Calculated properties

aminated monoclinic HfO2(001), with 3.8 bridging NH2 and 3.8 bridging OH per nm², reaction BuSH → SBu* + H* (by S-H scission; BuSH = butanethiol), 1.06 nm² cell by ωB97M-V//r²SCAN+rVV10 (remark: r2SCAN+rVV10 missed its lab check on barriers; the slab has a lower form) -> activation barrier (from the adsorbed state) 0.41 eV, transition-state energy (relative to the separated reactants) -0.50 eV
Si-I, (S_Si–V_Si) defect complex, charge -1, spin 1/2, about Cs symmetry, nucleus: Si with 4 Si at 2.36 Å, 4.09 Å from the atom with the most spin, mean of 2 alike by PBEsol on HSE06 geometries (remark: not a gapped ground state in this method; sensitive to the k-mesh; the isotropic part lacks core polarization) -> isotropic ²⁹Si hyperfine coupling a -11.3 MHz, axial ²⁹Si hyperfine coupling b (A∥ = a + 2b) -0.92 MHz